Calculated properties

With r²SCAN, we obtain for an O atom (neighbours Ga at 1.86 Å (which has 4 O), Ga at 2.02 Å (5 O), In at 2.24 Å (6 O), In at 2.37 Å (5 O); 3.37 Å from the defect) at an O vacancy (charge 0; the missing O was bonded to 2 Ga and 1 Zn; nearest metals Zn at 1.5 Å, Ga at 1.5 Å, Ga at 2.6 Å, In at 3.3 Å and In at 3.8 Å) in reduced-density amorphous InGaZnO4 (ρ = 5.24 g cm⁻³) (remark: not checked against measurements; a learned potential made the glass; includes a lasting rearrangement of the glass; with the core hole its sign may differ) an O 1s binding energy shift in the initial-state approximation, relative to the O mean in the pristine film of -0.17 eV and a ΔEB(O 1s, initial state) with respect to the same site in the defect-free cell of -0.79 eV.